At the r²SCAN level, Cd2PbO4 (Pbam) shows a net moment of 0.0 μB/atom.